First-principles data

According to RPA@r²SCAN, MoNi2 (space group P6/mmm, #191) has a formation enthalpy of -0.01 eV per atom.
According to r²SCAN, LiRhS2 (space group R-3m, #166) has a formation enthalpy of -0.94 eV per atom.